Computed values

1. ZnSiGeO5 (C2/c): r2SCAN+D3(BJ) (remark: doubtful: it includes the strain energy of another functional's geometry) heat of formation -2.16 eV/atom
2. tetragonal intermetallic LaAg₂Ga₂ (I4/mmm, tetragonal): PBEsol C33 118.9 GPa, C44 40.18 GPa, direction-averaged Drude plasma frequency 5.420 eV, bare in-plane plasma frequency ω_p,ab 4.854 eV, c-axis Drude plasma frequency 6.403 eV, bulk resistivity × MFP, directional mean 11.93 10⁻¹⁶ Ω m²
3. tetragonal GaAl₂P₃ (gallium aluminum phosphide) (I4̄m2, tetragonal), pressurized to 0.5 GPa: PET-OMat-S (machine-learned potential) volume 20.8 A^3/atom
4. BaCaLi2Zn2 (P-3m1): PBEsol C33 25.58 GPa, C44 7.76 GPa, ν_VRH 0.323, polycrystalline longitudinal sound velocity 3.094 km s⁻¹, aggregate shear-wave velocity V_S 1.583 km s⁻¹, Θ_D (elastic) 178.0 K
5. orthorhombic Cu₂SiSe₃ (Imm2, orthorhombic): HSE06 heat of formation -0.41 eV/atom
6. trigonal SrOs₂O₆ (strontium osmium oxide) (P3̄1m, trigonal): LDA shear modulus (VRH average) 36.84 GPa, VRH-averaged elastic modulus E 99.29 GPa, C11 226.1 GPa, C12 160.1 GPa, C13 72.63 GPa, C33 91.74 GPa
7. 2H-Ag, (112̄0) biaxial strain, ε = -1%: HSEsol calculated E_g 0.00 eV [observed: unstrained Ag (Fm-3m): band gap = 0 eV (a metal, no gap)]
8. hexagonal Sc₃Ru₃Ge₂Si (P6̄2m, hexagonal): vdW-DF2 DOS within ~0.2 eV of E_F 0.294 states/eV per atom